Calculated properties

| compound | system | functional | remark | result |
|---|---|---|---|---|
| non-crystalline InGaZnO4 | O atom (bonded to 1 Ga and 2 Zn at 1.86 to 2.06 Å), undefected host, quenched structure no. 4 | HSE06 on r2SCAN geometries | such values missed their lab check; a learned potential made the glass | quadrupole coupling C_Q of ¹⁷O 3.43 MHz |
| amorphous In-Ga-Zn oxide (In:Ga:Zn = 2:3:1) | O atom (bonded to 2 In and 2 Ga; 3.50 Å from the defect) at an O vacancy holding one H (charge +1; as H on metal; the missing O was bonded to 1 In and 2 Ga; nearest metals Ga at 1.8 Å, In at 2.2 Å, Ga at 2.9 Å, Ga at 3.4 Å and Ga at 3.6 Å) | DFT-r2SCAN | such values missed their lab check; a learned potential made the glass; includes a lasting rearrangement of the glass; the sign means little, as η is near 1 | quadrupole coupling C_Q of ¹⁷O -2.68 MHz; field-gradient asymmetry η 0.95 |
| a-In–Ga–Zn–O with cation ratio In:Ga:Zn = 10:1:1 | O atom (bonded to 4 In at 2.08 to 2.29 Å), undefected host, quenched structure no. 4 | DFT-r2SCAN | such values missed their lab check; a learned potential made the glass | quadrupole coupling C_Q of ¹⁷O 2.84 MHz; field-gradient asymmetry η 0.67 |
| amorphous In-Zn mixed oxide with a molar In-to-Zn ratio of 1:1 | O atom (bonded to 1 In and 3 Zn; 3.17 Å from the defect) at an O vacancy (charge 0; the missing O was bonded to 3 In and 1 Zn; nearest metals Zn at 1.9 Å, In at 2.1 Å, In at 2.2 Å, In at 2.7 Å and Zn at 3.3 Å) | LAK on r2SCAN geometries | such values missed their lab check; a learned potential made the glass; the structure isn't a minimum in HSE06; it may ionize in a larger cell | quadrupole coupling C_Q of ¹⁷O -1.64 MHz |
| a-In–Ga–Zn–O with cation ratio In:Ga:Zn = 1:3:6 | O atom (bonded to 1 Ga and 2 Zn; 3.68 Å from the defect) at interstitial H (charge +1; as a hydroxyl; nearest metals Zn at 2.5 Å, Zn at 2.7 Å, In at 2.7 Å, Zn at 2.7 Å and Ga at 2.8 Å) | LAK on r2SCAN geometries | such values missed their lab check; a learned potential made the glass; includes a lasting rearrangement of the glass | quadrupole coupling C_Q of ¹⁷O 3.27 MHz |
| amorphous In-Ga-Zn oxide (In:Ga:Zn = 2:1:1) | O atom (bonded to 1 In, 1 Ga and 1 Zn; 3.16 Å from the defect) at interstitial H (charge -1; as H on metal; nearest metals In at 1.9 Å, In at 1.9 Å, In at 2.9 Å, Zn at 3.3 Å and Ga at 3.4 Å) | LAK on r2SCAN geometries | such values missed their lab check; a learned potential made the glass; usually not the lowest form at this charge | quadrupole coupling C_Q of ¹⁷O 4.32 MHz |
| amorphous In-Zn mixed oxide with a molar In-to-Zn ratio of 1:2 | O atom (bonded to 1 In and 3 Zn; 1.85 Å from the defect) at interstitial H (charge -1; as a hydroxyl; nearest metals Zn at 2.3 Å, Zn at 2.6 Å, Zn at 2.6 Å, Zn at 2.6 Å and Zn at 2.7 Å) | HSE06 on r2SCAN geometries | such values missed their lab check; a learned potential made the glass; it may ionize in a larger cell; metals trap two of the electrons, and in HSE06 such forms are almost never as stable as charge +1 | quadrupole coupling C_Q of ¹⁷O -1.35 MHz |
| a-In–Ga–Zn–O with cation ratio In:Ga:Zn = 1:1:2 | O atom (bonded to 1 Ga and 2 Zn; 3.41 Å from the defect) at an O vacancy holding one H (charge -1; as H on metal; the missing O was bonded to 2 In and 2 Zn; nearest metals Zn at 1.6 Å, In at 1.9 Å, Zn at 2.3 Å, In at 2.8 Å and Zn at 3.5 Å) | DFT-r2SCAN | such values missed their lab check; a learned potential made the glass; metals trap two of the electrons, and in HSE06 such forms are almost never as stable as charge +1; the sign means little, as η is near 1 | quadrupole coupling C_Q of ¹⁷O -4.21 MHz; field-gradient asymmetry η 0.95 |
| amorphous In-Ga-Zn oxide (In:Ga:Zn = 4:2:3) | O atom (bonded to 2 In and 2 Ga; 2.89 Å from the defect) at an O vacancy holding two H (charge +2; as one H on metal and a hydroxyl; the missing O was bonded to 3 In and 1 Zn; nearest metals In at 2.0 Å, Zn at 2.1 Å, In at 2.3 Å, In at 2.7 Å and Ga at 3.1 Å) | LAK on r2SCAN geometries | such values missed their lab check; a learned potential made the glass | quadrupole coupling C_Q of ¹⁷O 1.38 MHz |
| amorphous In-Ga-Zn oxide (In:Ga:Zn = 1:2:1) | O atom (bonded to 1 In, 1 Ga and 2 Zn; 2.56 Å from the defect) at an O vacancy (charge +2; the missing O was bonded to 1 In, 2 Ga and 1 Zn; nearest metals Ga at 2.4 Å, Zn at 2.5 Å, In at 2.5 Å, Ga at 2.8 Å and Ga at 3.6 Å) | LAK on r2SCAN geometries | such values missed their lab check; a learned potential made the glass | quadrupole coupling C_Q of ¹⁷O 2.30 MHz |
| amorphous In-Zn mixed oxide with a molar In-to-Zn ratio of 5:1 | O atom (bonded to 3 In; 2.01 Å from the defect) at interstitial H (charge +1; as a hydroxyl; nearest metals In at 2.4 Å, In at 2.5 Å, In at 2.6 Å, In at 2.8 Å and In at 3.3 Å) | DFT-r2SCAN | such values missed their lab check; a learned potential made the glass | quadrupole coupling C_Q of ¹⁷O -2.11 MHz; field-gradient asymmetry η 0.69 |
| amorphous Ga-Zn oxide (Ga:Zn = 1:5) | O atom (bonded to 2 Ga and 1 Zn at 1.86 to 2.00 Å), defect-free, quenched sample 1 | HSE06 on r2SCAN geometries | such values missed their lab check; a learned potential made the glass | quadrupole coupling C_Q of ¹⁷O 4.26 MHz |
| a-In–Ga–Zn–O with cation ratio In:Ga:Zn = 5:1:3 | O atom (bonded to 2 In and 2 Zn; 3.17 Å from the defect) at an O vacancy holding two H (charge +2; as one H on metal and a hydroxyl; the missing O was bonded to 3 In and 1 Zn; nearest metals In at 2.1 Å, In at 2.1 Å, In at 2.6 Å, Zn at 2.7 Å and In at 3.6 Å) | DFT-r2SCAN | such values missed their lab check; a learned potential made the glass; includes a lasting rearrangement of the glass | quadrupole coupling C_Q of ¹⁷O -2.26 MHz; field-gradient asymmetry η 0.43 |
| amorphous In-Ga-Zn oxide (In:Ga:Zn = 1:3:2) | O atom (bonded to 1 In, 2 Ga and 1 Zn at 1.93 to 2.16 Å), defect-free, quenched sample 7 | HSE06 on r2SCAN geometries | such values missed their lab check; a learned potential made the glass | quadrupole coupling C_Q of ¹⁷O -2.18 MHz |
| amorphous In-Zn mixed oxide with a molar In-to-Zn ratio of 1:3 | O atom (bonded to 4 Zn; 2.67 Å from the defect) at an O vacancy holding one H (charge +1; as H on metal; the missing O was bonded to 2 In and 2 Zn; nearest metals Zn at 1.8 Å, In at 2.2 Å, In at 2.4 Å, Zn at 2.6 Å and Zn at 3.0 Å) | HSE06 on r2SCAN geometries | such values missed their lab check; a learned potential made the glass | quadrupole coupling C_Q of ¹⁷O -2.76 MHz |
| amorphous Ga-Zn mixed oxide with a molar Ga-to-Zn ratio of 1:2 | O atom (bonded to 1 Ga and 2 Zn; 3.18 Å from the defect) at interstitial H (charge -1; as H on metal; nearest metals Zn at 1.6 Å, Zn at 1.6 Å, Zn at 2.6 Å, Zn at 2.8 Å and Zn at 3.5 Å) | LAK on r2SCAN geometries | such values missed their lab check; a learned potential made the glass; usually not the lowest form at this charge; includes a lasting rearrangement of the glass; the sign means little, as η is near 1 | quadrupole coupling C_Q of ¹⁷O -4.95 MHz |
| amorphous In-Ga-Zn oxide (In:Ga:Zn = 2:1:3) | O atom (bonded to 1 In and 3 Zn; 3.30 Å from the defect) at an O vacancy holding two H (charge 0; as two H on metals; the missing O was bonded to 1 In and 2 Zn; nearest metals Zn at 2.2 Å, In at 2.2 Å, Zn at 2.4 Å, In at 2.9 Å and Zn at 3.2 Å) | DFT-r2SCAN | such values missed their lab check; a learned potential made the glass | quadrupole coupling C_Q of ¹⁷O 3.05 MHz; field-gradient asymmetry η 0.39 |
| a-In–Ga–Zn–O with cation ratio In:Ga:Zn = 3:1:2 | O atom (bonded to 1 In and 4 Zn at 2.04 to 2.45 Å), undefected host, quenched structure no. 4 | DFT-r2SCAN | such values missed their lab check; a learned potential made the glass | quadrupole coupling C_Q of ¹⁷O -1.71 MHz; field-gradient asymmetry η 0.66 |
| non-crystalline Ga2O3 | O atom (neighbours Ga at 1.78 Å (which has 4 O), Ga at 1.82 Å (4 O); 2.53 Å from the defect) at interstitial H (charge -1; as H on metal; nearest metals Ga at 1.6 Å, Ga at 2.2 Å, Ga at 2.5 Å, Ga at 2.6 Å and Ga at 3.2 Å) | DFT-r2SCAN | such values missed their lab check; a learned potential made the glass; usually not the lowest form at this charge; includes a lasting rearrangement of the glass; the sign means little, as η is near 1 | quadrupole coupling C_Q of ¹⁷O -4.84 MHz; field-gradient asymmetry η 0.90 |
| amorphous In-Ga mixed oxide with a molar In-to-Ga ratio of 1:2 | O atom (bonded to 1 In and 2 Ga; 3.44 Å from the defect) (the lower in coupling of 2 such) at an O vacancy (charge +2; the missing O was bonded to 1 In and 2 Ga; nearest metals Ga at 1.7 Å, Ga at 1.9 Å, In at 2.2 Å, In at 3.2 Å and Ga at 3.5 Å) | HSE06 on r2SCAN geometries | such values missed their lab check; a learned potential made the glass | quadrupole coupling C_Q of ¹⁷O 5.11 MHz |
| amorphous Ga-Zn mixed oxide with a molar Ga-to-Zn ratio of 5:1 | O atom (bonded to 3 Ga at 1.82 to 1.97 Å) (the higher in coupling of 2 such), undefected host, quenched structure no. 1 | HSE06 on r2SCAN geometries | such values missed their lab check; a learned potential made the glass | quadrupole coupling C_Q of ¹⁷O 6.57 MHz |